Simulation summary

When Cu10In5B5AsS19 (P1, triclinic) is calculated with r²SCAN+rVV10, the max. atomic spin moment ms is 0.146 μ_B. When a Ga_Ag^0 center (site 2 of 4) in Sr2Ag5Ga3 (P-4m2, tetragonal) (vs. pure elements, 30 atoms/cell) is calculated with r2SCAN, the defect formation energy is -0.18 eV. When Cu substituting for Pd in Mg5PdZn2 (Fmmm) (1 in 4) is calculated with SOGGA, the substitutional energy is 1.37 eV. We ran PBEsol on Pt3Te2Se (R32, rhombohedral) (remark: doubtful: the cell and its end members may not have kept one structure) and found that its ΔE_mix vs. P63/mmc PtTe and P63/mmc PtSe is 5.079 meV/atom. When As substituting for Pd in MnP-type PdSi (Pnma) (1 in 16) is calculated with PET-MAD-S 1.6 (machine-learned potential), the substitutional energy is 2.89 eV. When In4BiTe3 (I4/mmm) is calculated with HSE06, the density of states within about 0.4 eV of the Fermi energy is 0.320 states/eV per atom. When the (11-20) surface of CuSiAsS (R3m) (7.5 Å film) is calculated with HSE06, the electron affinity is 4.54 eV. We ran MACE-MPA-0 (machine-learned potential) on the (10-10) facet of AuSn2Sb (R-3m, rhombohedral) (4.8 Å thick film) and found that its E_surf is 0.29 J/m^2. When Bi3S4 (R-3m, rhombohedral) is calculated with optB86b-vdW, the density of states within about 0.4 eV of the Fermi energy is 0.332 states/eV per atom. When a V_Ge^0 center in Ta2Mn3Ge (R-3m, rhombohedral) (cell size N_atoms = 24) is calculated with WC, the density of states within about 0.4 eV of the Fermi energy is 1.114 states/eV per atom, the spin polarisation of the electronic states near the Fermi level is 35.61 %, the net spin magnetic moment per cell is 12.09 μ_B and the max. atomic spin moment ms is 1.322 μ_B. When Ta4Nb3N7 (P-6m2, hexagonal) is calculated with PBEsol, the compression modulus is 352 GPa. We ran B3LYP on a Ru_Mg center in magnesium tetraboride (Pnma, orthorhombic) (site fraction 1/8) (remark: doubtful: the moment doesn't fit the electron count, so bands are partly filled on this k-mesh) and found that its computed gap between the highest occupied and lowest unoccupied levels is 0.000 eV, its net spin magnetic moment per cell is 1.5 μ_B and its max. atomic spin moment ms is 1.001 μ_B. When a V_Ti^0 center in Ti6Ni7Al16 (Fm-3m, cubic) (cell size N_atoms = 29) is calculated with AM05, the density of states within about 0.4 eV of the Fermi energy is 0.504 states/eV per atom. When the (110) surface of CoPt2 (I4/mmm) (9.6 Å film) is calculated with r2SCAN, the magnetic moment is 0.93 μ_B/atom. When the (001) facet of lithium oxide (P4_2/mnm, tetragonal) (18.4 Å thick film) is calculated with optB88-vdW, the electron affinity is 2.12 eV. When a free-standing 2D crystal of HfZr2S6 (R-3, rhombohedral) (1-layer) is calculated with vdW-DF3-opt2, the ionization energy is 6.58 eV.